When Rh1 Ta5 (#123) is calculated with PET-OMAD-S (machine-learned potential), the second-order elastic constant C44 is 63.90 GPa, the VRH Poisson's ratio is 0.384, the longitudinal sound speed in the polycrystalline material is 4.021 km s⁻¹, the transverse sound velocity vt of the polycrystalline aggregate is 1.746 km s⁻¹ and the θD from elastic constants is 228.6 K.